Computed values

Task: estimate the DFT-r2SCAN result for the (10-10) surface of LiNbO3 [R3c] (LiNbO3-type structure, 13.3 Å slab, relaxed in the 1×1 cell, cut between atomic planes 1.13 Å apart, with O outermost on both sides, on one of the slab's two faces, for the O atom 1.23 Å below the outermost atom) (remark: a lower magnetic state may have been missed; a lower structure may be missing; may depend on the slab's thickness).
Answer: outward displacement from the bulk site -0.13 Å, lateral displacement from the bulk site 0.61 Å, Bader charge -1.10 e and shortest O-Nb distance 1.776 Å

Task: estimate the HSE06 on r2SCAN+rVV10 geometries result for polar orthorhombic (Pca21) ZrO2 with Ge on 3.12% of the cation sites and Ti on 3.12% of the cation sites (stress-free, one quasi-random Zr30GeTiO64 cell, uniform polarization reversal with the polar and spacer layers swapping roles) (remark: not checked against measurements).
Answer: switching barrier 23.4 meV per formula unit

Task: estimate the LAK on r2SCAN geometries result for an O atom (bonded to 3 In and 1 Zn; 1.78 Å from the defect) at interstitial H (charge -1; as a hydroxyl; nearest metals Zn at 2.4 Å, In at 2.6 Å, In at 2.7 Å, Zn at 2.8 Å and In at 2.9 Å) in amorphous In-Zn oxide (In:Zn = 2:1) (remark: such values missed their lab check; a learned potential made the glass; it may ionize in a larger cell; metals trap two of the electrons, and in HSE06 such forms are almost never as stable as charge +1; includes a lasting rearrangement of the glass).
Answer: quadrupole coupling C_Q of ¹⁷O 1.57 MHz

Task: estimate the RPBE//rev-vdW-DF2 result for SiH2CH3 adsorbed on Ru/Si-terminated CsCl-type RuSi(110) precovered with 2.1 tmm per nm² (0.97 nm² cell, tmm: trimethylenemethane) (remark: the same calculation in rev-vdW-DF2 missed its lab check on clean surfaces).
Answer: formation energy (against CH4(g), SiH4(g) and H2(g)) -0.25 eV and change in adsorption energy from the clean surface (positive if weaker) 0.18 eV

Q: What does DFT-r2SCAN give for Ba on Hf's site next to Ta on Hf's site in monoclinic HfO2 [P21/c] (net spin 0 μB at charge +1 and 1 μB at charge 0) (remark: one charge is never the lowest (negative U); the carrier changes its orbital on the way; the host also self-traps holes; from an extrapolated curve; such barriers missed their lab check, and real ones can be far lower)?
A: The classical capture barrier from the configuration-coordinate curves (hole capture at charge 0) is 0.63 eV and the Marcus capture barrier (hole capture at charge 0) is 0.72 eV.

Task: estimate the DFT-r2SCAN result for interstitial Pd in a-SiCN:H with 39 at.% H (charge state q = 0, lowest-energy site per supercell, averaged over supercells) (remark: not checked against measurements; the glass is a bond-switching model).
Answer: solution energy (against bulk Pd) 0.83 eV and solution energy (against a free Pd atom) -3.26 eV

Q: What does PBEsol on r2SCAN geometries give for substitutional zinc on the titanium site (ZnTi) in titanium disilicide [Cmcm, orthorhombic] (rich limits from the elemental reference phases or the onset of spontaneous vacancy formation, neglecting secondary compound phases) (remark: not checked against measurements)?
A: The solution energy (Ti-rich, Zn from bulk Zn) is 4.16 eV and the solution energy (Si-rich, Zn from bulk Zn) is 2.14 eV.

Task: estimate the rev-vdW-DF2 result for outward Si diffusion at NiAl(110) (Al/Ni termination) (silicon at 1.4 atoms/nm², subsurface-to-surface, from the lowest-energy site 2.15–4.3 Å deep to the lowest-energy surface site) (remark: not checked against measurements; metastable, as a structure with a displaced host atom lies over 1 eV lower; not the effective barrier, as the route passes a lower minimum that would trap the atom).
Answer: energy of the saddle point relative to the starting site (without zero-point energy) 0.07 eV